Calculated properties

* CdBi₂PbO₆ (R3): DFT-LDA mh* (harmonic average over directions) 2.743 m0